{"compound": "AsGa4PSb2", "space_group": "I-4, No. 82", "method": "SCAN+rVV10", "harmonic average of the effective mass of holes over crystal directions [mₑ]": 0.101, "E_mix (ref. Ga2AsSb and Ga2PSb, both I-42d) [meV atom⁻¹]": 1.203}
{"compound": "AlNaTe2", "space_group": "C2, No. 5", "method": "PBEsol", "harmonic average of the effective mass of holes over crystal directions [mₑ]": 1.164}